DFT results

When the (11-20) facet of rhombohedral Al2PAs (space group R3m, #160) (7.9 Å slab) is calculated with PBEsol, the electron affinity is 4.42 eV. We ran PBE on a thin film exposing the (001) face of Au4Ag (film thickness ~7 Å, {110}-oriented with respect to the parent cubic axes) (remark: doubtful) and found that its average nearest-neighbor distance ⟨dNN⟩ is 2.847 Å. We ran HSE06@PBE on a thin film exposing the (110) face of cadmium selenide (approximately 13 Å thick, with S on the outermost Se sites) and found that its calculated band gap is 1.77 eV. When a neutral Hf antisite on the Be site (site 2 of 3) in hexagonal Be10HfZr (space group P6/mmm, #191) (calculated in a cell of 36 atoms) is calculated with PBE, the density of states N(E) averaged over approximately EF ± 0.4 eV is 0.275 states/eV per atom. We ran PBE on the (11-20) facet of rhombohedral Mg2AsI (space group R3m, #160) (11.0 Å slab) (remark: doubtful: it includes the strain energy of another functional's geometry) and found that its E_surf is 0.30 J/m^2. We ran PBEsol on the (11-20) facet of wurtzite cuprous chloride (3.7 Å slab) and found that its electron affinity is 3.22 eV. We ran WC on the (110) surface of RuRhGa2 (space group Fm-3m) (10.6 Å film) and found that its density of states N(E) averaged over approximately EF ± 0.2 eV is 0.482 states/eV per atom. When the (110) facet of cubic boron arsenide (20.4 Å slab) is calculated with PBEsol+D3(BJ) (remark: doubtful: it includes the strain energy of another functional's geometry), the E_surf is 2.06 J/m^2. We ran PBE on tetragonal TaNb2Ru9 (space group P4/mmm, #123) and found that its unit-cell edge length a is 3.892 Å and its length of lattice vector c is 11.69 Å. We ran AM05 on a neutral vacant Al site in tetragonal NiCuAl2 (space group P4/mmm, #123) (calculated in a cell of 32 atoms) and found that its density of states N(E) averaged over approximately EF ± 0.4 eV is 0.302 states/eV per atom. When Ga incorporated on the Si sublattice (next to 3 Hf and 6 Rh) in trigonal Hf3Rh3Si2Ge (space group P3, #143) (1 out of 6) is calculated with PET-OMAD-S (machine-learned potential), the substitution energy E_sub is 0.72 eV. When D03 Fe3Ni is calculated with WC, the net magnetization is 2.16 μB/atom.